Computed values

LuYCl6 (P-6) was studied in HSE, where its calculated VBM–CBM gap equals 5.25 eV.